First-principles data

- Zr2FeCo (P4/mmm): r2SCAN saturation magnetization 0.24 T, Fermi-level spin polarization 31 %
- AlFe₂ (Immm): r2SCAN saturation magnetization 1.54 T, Fermi-level spin polarization -13 %
- AlNi₃MnLa (P6̄m2): r2SCAN saturation magnetization 0.51 T, Fermi-level spin polarization -16 %
- Zn₂Gd (Imma): r2SCAN saturation magnetization 1.51 T, Fermi-level spin polarization 16 %